* cubic Si (space group Fd-3m), Si PKA, [1 0.31 -0.38] recoil in a 144-atom cell at 0 K, 4-fold Si coordination, launched 56° from the vector to a bonded neighbour, initial line of flight passing 0.2 Å from the Si atom 4.5 Å ahead: r2SCAN molecular dynamics max. KE of any other atom (E_PKA = 6.91 eV) 2.6 eV, max. KE of any other atom (E_PKA = 8.29 eV) 2.5 eV, max. KE of any other atom (E_PKA = 9.95 eV) 2.1 eV, max. KE of any other atom (E_PKA = 11.9 eV) 2.2 eV, max. KE of any other atom (E_PKA = 14.3 eV) 2.1 eV, max. KE of any other atom (E_PKA = 15.7 eV) 3.0 eV
* non-crystalline In-Ga oxide of metal composition In:Ga = 3:1, O atom (bonded to 4 In; 2.32 Å from the defect) at an O vacancy holding two H (charge 0; as two H on metals; the missing O was bonded to 3 In; nearest metals In at 1.9 Å, In at 2.1 Å, In at 2.1 Å, In at 3.7 Å and In at 3.7 Å): HSE06 on r2SCAN geometries (remark: such values missed their lab check; a learned potential made the glass) ¹⁷O quadrupolar coupling constant C_Q -2.02 MHz
* W-site La in free-standing 2H-WSe2 single layer: r2SCAN+rVV10 (remark: such values missed their lab check) (+/0) level relative to the valence band maximum -0.21 eV, (+/0) level's depth below the conduction band minimum 1.91 eV, position of the +1/0 defect transition level relative to E_vac -5.55 eV, (0/-) level relative to the valence band maximum 0.81 eV, (0/-) level's depth below the conduction band minimum 0.90 eV, position of the 0/-1 defect transition level relative to E_vac -4.54 eV
* gas-phase ion-pair formation e⁻ + BH2(NHtBu) → BH(NHtBu)⁺ + H⁻ + e⁻: PBE0-D3(BJ)//ωB97X-D3(BJ) (remark: not checked against measurements) 0 K thermochemical limit for the reaction 10.01 eV
* CH3I on Si-terminated Mo3Si(110): detailed balance with unit sticking on r2SCAN+rVV10//rev-vdW-DF2 (remark: the same calculation in rev-vdW-DF2 missed its lab check on binding energies) log10(k_des/s⁻¹) at 200 °C 7.3, log10(k_des/s⁻¹) at 300 °C 8.7, log10(k_des/s⁻¹) at 400 °C 9.6
* the reaction SiH3OC(CH3)(CHC(CH3)(O))* → SiH2OC(CH3)(CHC(CH3)(O))* + H* on Ru(0001): rev-vdW-DF2 (remark: this method missed its lab check; it probably has a faster way to split; no saddle, as the path falls straight to the products; a reactant or product has no intact minimum) E_max(proposed path) − E(gas-phase reactant) -4.19 eV
* underdense amorphous InGaZnO4 of density 5.24 g/cm³, O atom (bonded to 2 Ga and 1 Zn; 2.71 Å from the defect) at an O vacancy holding one H (charge +1; as H on metal; the missing O was bonded to 2 In and 1 Zn; nearest metals In at 2.0 Å, In at 2.1 Å, Zn at 2.2 Å, Zn at 3.1 Å and Ga at 3.2 Å): DFT-r2SCAN (remark: such values missed their lab check; a learned potential made the glass) ¹⁷O quadrupolar coupling constant C_Q 3.91 MHz, electric field gradient asymmetry parameter 0.47
* 180° wall between polar domains on the (21-30) plane of wurtzite ZnS, IDB* wall with one kink per 2.5 unit cells, moving by kink propagation: HSE06 on r2SCAN+rVV10 geometries (remark: not checked against measurements; small changes of the gap are unreliable) computed electronic band gap (of a single domain, on the supercell's k-mesh) 3.35 eV, computed electronic band gap (with the walls, on the supercell's k-mesh) 3.39 eV, ΔE_VBM relative to a single domain 0.00 eV, conduction band offset relative to a single domain 0.03 eV
* Cl substituting for Al at the coincidence interface of Al-terminated θ-CuAl2(001) with Ti(0001), one solute atom per 1.08 nm², matched at 3:15 surface cells, rotated by 15°, Ti strained by 0.1% and -3.6%: DFT-r2SCAN (remark: not checked against measurements; an idealized interface, with no sites tried inside the Ti; the partner has distorted; the host has moments that may be an artifact; the interface was relaxed in a higher electronic state; the conductor would break within itself first) free-surface segregation energy from a substitutional site in bulk CuAl2 (negative if bound), solute on the CuAl2 fracture surface -3.29 eV
* the aqueous oxidation of the Ge-Ge bond of GeH(SiH3)2-GeH3 (a cluster model of SiGe) by H2O2, 3 further explicit waters, etchant at 1 mol/L, one-step oxidation: ωB97M-V/C-PCM//B3LYP-D4 (remark: this method missed its lab check; probably too high, as this functional overestimates saddles with a long O-O bond) Gibbs energy of the transition state relative to the separated reactants (2 Ge-O bonds form, Ge-Ge breaks, O-O breaks and 4 H transfers, 25 °C) 182.1 kJ/mol
* SiMe3(NEt2) adsorbed on bare TiN(100), molecular adsorbate, areal density 0.86 nm⁻²: vdW-DF2 (remark: the same calculation in r2SCAN+rVV10 missed its lab check) adsorption energy E_ads (negative = exothermic) -0.65 eV
* first intermediate in the aqueous cleavage of the Si-O bond of Si(OSiH3)2(OH)-OSiH3 (a cluster model of SiO2) by HF2⁻ with NH4⁺, 3 further explicit waters, etchant at 1 mol/L, its parts already together, associative path; at this point: adduct: ωB97M-V/SMD//B3LYP-D4 bond order (Wiberg) of the Si–O linkage to the departing fragment 0.53, central Si atomic charge (IAO) 1.88 e, IAO charge on the leaving O -1.01 e, Wiberg bond index of the newly formed Si–F bond 0.47